Simulation summary

1. PtPdGeSi (Pm, no. 6): LDA average DOS within approximately ±0.4 eV of the Fermi level 0.265 states/eV per atom
2. Pt2Ge (P31m): PBEsol average DOS within approximately ±0.4 eV of the Fermi level 0.224 states/eV per atom
3. VNiSi (F-43m, no. 216): PBE (remark: doubtful) average DOS within approximately ±0.4 eV of the Fermi level 0.986 states/eV per atom, electron spin polarization in an energy window around EF 70.95 %
4. InBP2 (R3m, no. 160), Si atom occupying an In lattice site, substituted fraction x = 1/7: PBE (remark: doubtful) average DOS within approximately ±0.4 eV of the Fermi level 0.146 states/eV per atom
5. ZrTiSeTe3 (Pm, no. 6), Sb atom occupying a Te lattice site (site 3 of 6), with 8.33% antimony: LDA average DOS within approximately ±0.4 eV of the Fermi level 0.430 states/eV per atom
6. Si2GeSn (R3m), Sb substituting for Ge, under -2.4% of biaxial strain in the (0001) plane, 14.3% Sb: PBE average DOS within approximately ±0.4 eV of the Fermi level 0.234 states/eV per atom
7. InGaSe2 (P4/mmm), neutral Se vacancy (next to 2 Ga and 4 In), 32-atom cell: PBEsol average DOS within approximately ±0.4 eV of the Fermi level 0.330 states/eV per atom
8. IrPtCu2Al8 (P422): PBEsol average DOS within approximately ±0.4 eV of the Fermi level 0.392 states/eV per atom
9. PbSi3 (R3m, no. 160), As atom occupying a Si lattice site (next to 3 Pb and 1 Si), with 16.7% arsenic: SCAN average DOS within approximately ±0.4 eV of the Fermi level 0.363 states/eV per atom
10. CsCl-type ZrRu: r2SCAN+rVV10 average DOS within approximately ±0.4 eV of the Fermi level 0.296 states/eV per atom
11. AgInTe2 (R3m), neutral Te vacancy (next to 1 Ag and 3 In), 28-atom cell: PBE average DOS within approximately ±0.4 eV of the Fermi level 0.397 states/eV per atom
12. Nb2AsP (Imm2, no. 44), neutral As-on-Nb antisite (next to 2 As and 4 P), 36-atom supercell: r2SCAN+SOC average DOS within approximately ±0.4 eV of the Fermi level 0.356 states/eV per atom
13. CoAgAl4 (R-3m): PBE average DOS within approximately ±0.4 eV of the Fermi level 0.493 states/eV per atom
14. C15 CaAl2 (Fd-3m, no. 227): PBE average DOS within approximately ±0.4 eV of the Fermi level 0.516 states/eV per atom
15. gamma-brass Ir2Zn11, neutral Zn-on-Ir antisite, 26-atom supercell: PBEsol (remark: doubtful) average DOS within approximately ±0.4 eV of the Fermi level 0.161 states/eV per atom
16. WTiSiGe (Pmm2), Ta substituting for W, 1 in 8: r²SCAN average DOS within approximately ±0.4 eV of the Fermi level 0.424 states/eV per atom
17. WHfS2Te2 (P3m1, no. 156), Sb atom occupying a Te lattice site (next to 3 W), substituted fraction x = 1/8: r²SCAN average DOS within approximately ±0.4 eV of the Fermi level 0.460 states/eV per atom
18. body-centered cubic Li: PBEsol average DOS within approximately ±0.4 eV of the Fermi level 0.485 states/eV per atom
19. AgCuIn4 (I422, no. 97), neutral vacant Ag site, 24-atom supercell: r2SCAN+SOC average DOS within approximately ±0.4 eV of the Fermi level 0.383 states/eV per atom
20. ZrTaNbGa9 (Cm, no. 8): SCAN average DOS within approximately ±0.4 eV of the Fermi level 0.198 states/eV per atom
21. ZnSiSb2 (R3m, no. 160): PBE average DOS within approximately ±0.4 eV of the Fermi level 0.222 states/eV per atom
22. LaB5C (P4mm, no. 99): LAK average DOS within approximately ±0.4 eV of the Fermi level 0.229 states/eV per atom
23. Hf3Zr2N5 (C2/m), neutral N vacancy (site 1 of 3), 30-atom cell: PBEsol average DOS within approximately ±0.4 eV of the Fermi level 0.301 states/eV per atom
24. AlB4N3P2 (Cm, no. 8), neutral Al-on-P antisite (4-fold site), 30-atom supercell: optB88-vdW average DOS within approximately ±0.4 eV of the Fermi level 0.039 states/eV per atom